r²SCAN+D4 with independent particles and HSE06's gap, at long wavelengths gives AsN$_{3}$S$_{20}$Cl$_{4}$ (P1) (gap: HSE06, wavelength: 589, thickness: 500) a long-wave refractive index by independent particles of 2.08 and a long-wave birefringence by independent particles of 0.202.

r²SCAN+U+rVV10 with independent particles and HSE06's gap, at long wavelengths gives AgPdMoCl$_{6}$ (C2/m) (gap: HSE06, wavelength: 589, thickness: 500) a long-wave refractive index by independent particles of 2.40 and a long-wave birefringence by independent particles of 0.045.

r²SCAN with independent particles and r²SCAN's gap, at long wavelengths predicts that LT-dimagnesium nickel tetrahydride (gap: own, wavelength: 589, thickness: 500) has a long-wave refractive index by independent particles of 2.61 and a long-wave birefringence by independent particles of 0.013.

r²SCAN+rVV10 with independent particles and HSE06's gap, at long wavelengths gives Ca$_{2}$HfO$_{4}$ (P2$_{1}$/c) (gap: HSE06, wavelength: 589, thickness: 500) a long-wave refractive index by independent particles of 1.88 and a long-wave birefringence by independent particles of 0.034.